Cu23 Mn1 O24 (space group No. 2) by r2SCAN+U → shear modulus 25 GPa, Young's modulus 71 GPa
Al24 Sc1 Ti7 (space group No. 123) by DFT (r2SCAN) → shear modulus 92 GPa, Young's modulus 217 GPa
Sc5PS4 (space group Immm) by r2SCAN+rVV10 → shear modulus 65 GPa, Young's modulus 162 GPa
Au1 Pd6 Zr1 (space group No. 123) by DFT (PBEsol) → shear modulus 66 GPa, Young's modulus 177 GPa
zircon-type dysprosium chromate by r2SCAN+U → shear modulus 52 GPa, Young's modulus 139 GPa
B2 O6 Sr1 Zr1 (space group No. 148) by r2SCAN+rVV10 → shear modulus 49 GPa, Young's modulus 129 GPa
Ga1 N1 O3 Zn3 (space group No. 156) by DFT (r2SCAN) → shear modulus 57 GPa, Young's modulus 152 GPa
Pb2UTeO8 (space group P21/c) by r2SCAN+rVV10 → shear modulus 46 GPa, Young's modulus 118 GPa
Mo2 Nb1 Ti2 (space group No. 166) by DFT (r2SCAN) → shear modulus 57 GPa, Young's modulus 155 GPa
Cs2PtAs2 (space group Cmcm) by DFT (r2SCAN) → shear modulus 9 GPa, Young's modulus 23 GPa
Al4 Si2 Th1 (space group No. 65) by r2SCAN+rVV10 → shear modulus 40 GPa, Young's modulus 107 GPa
As2 Te4 Zr5 (space group No. 166) by DFT (r2SCAN) → shear modulus 27 GPa, Young's modulus 68 GPa
Ca2 Ir1 (space group No. 225) by DFT (r2SCAN) → shear modulus 21 GPa, Young's modulus 55 GPa
Cu2 S2 Se1 Sn1 (space group No. 9) by DFT (r2SCAN) → shear modulus 28 GPa, Young's modulus 74 GPa
Ca5 Ge8 Ni17 (space group No. 38) by DFT (r2SCAN) → shear modulus 53 GPa, Young's modulus 138 GPa
Ba1 S8 Zr4 (space group No. 166) by DFT (r2SCAN) → shear modulus 26 GPa, Young's modulus 64 GPa
Ni3 Ru3 Ta2 (space group No. 47) by DFT (r2SCAN) → shear modulus 129 GPa, Young's modulus 334 GPa
Ca1 Nb4 O8 (space group No. 8) by r2SCAN+rVV10 → shear modulus 101 GPa, Young's modulus 256 GPa
Mg5Ga2 (space group Ibam) by DFT (r2SCAN) → shear modulus 28 GPa, Young's modulus 71 GPa
Mo4 Ta3 W2 (space group No. 164) by r2SCAN+rVV10 → shear modulus 115 GPa, Young's modulus 302 GPa
Au1 In17 Se27 (space group No. 1) by r2SCAN+rVV10 → shear modulus 14 GPa, Young's modulus 36 GPa
Ca7 Cu1 O16 V8 (space group No. 12) by r2SCAN+U → shear modulus 80 GPa, Young's modulus 204 GPa
Ga1 Rh1 Y2 (space group No. 11) by r2SCAN+rVV10 → shear modulus 17 GPa, Young's modulus 49 GPa
Ni4 O8 Sr1 (space group No. 166) by r2SCAN+U+rVV10 → shear modulus 54 GPa, Young's modulus 137 GPa
NbH (niobium monohydride) (space group No. 67) by DFT (r2SCAN) → shear modulus 71 GPa, Young's modulus 188 GPa
Cd1 Cu2 S3 Sn1 Te1 (space group No. 8) by DFT (r2SCAN) → shear modulus 24 GPa, Young's modulus 63 GPa
SrPd6Sb4 (space group P-6m2) by DFT (r2SCAN) → shear modulus 29 GPa, Young's modulus 79 GPa
Ir5 P2 Tb2 (space group No. 123) by DFT (r2SCAN) → shear modulus 118 GPa, Young's modulus 296 GPa
Heusler LiNi$_2$Ge by DFT (r2SCAN) → shear modulus 45 GPa, Young's modulus 122 GPa
ZrB12 (space group Fm-3m) by DFT (r2SCAN) → shear modulus 218 GPa, Young's modulus 502 GPa
VCrAlC (space group P-3m1) by DFT (r2SCAN) → shear modulus 130 GPa, Young's modulus 308 GPa
Ag3SnTe3 (space group R-3) by DFT (r2SCAN) → shear modulus 16 GPa, Young's modulus 41 GPa